Computed values

- amorphous SiO2 with 4.1 OH/nm², bis(ethylcyclopentadienyl)ruthenium adsorbed on a full inhibitor layer of benzotriazole (bound by benzotriazole + OH* → C6H4N3* + H2O; 2.1 per nm²), less one molecule per cell,, 1.45 nm² cell: r2SCAN+rVV10 (remark: a better pose may have been missed; one patch of a glass that a learned potential made; the reference layer relaxed to a lower form; the slab has a lower form) shortest distance from the molecule's H to the surface's O 2.31 Å, height of the precursor's Ru above the undisturbed layer's top heavy atom 0.9 Å, net Bader charge of the adsorbed molecule 0.01 e